Simulation summary

formula & space group & theory & magnetic moment [μB per atom] \\
\hline
PbFe2(SeO3)4 & P1 & r²SCAN+U & 0.0 \\
Ti3VS4 & P2/m & r2SCAN & 0.1 \\
Mn2 Pd3 Sb1 & P$\bar{3}$m1, #164 & r2SCAN & 0.7 \\
F7 Rb3 Rh1 & Cm, #8 & r2SCAN & 0.1 \\
Cr1 Fe1 La1 P2 & I$\bar{4}$m2, #119 & r2SCAN & 0.7 \\
Rb2GaVF6 & R-3m & r²SCAN+U & 0.2 \\
Eu2 La1 Rh1 & Cmcm, #63 & r2SCAN & 0.0 \\
K1 O4 Rb2 U1 & C2/m, #12 & r²SCAN+U & 0.0 \\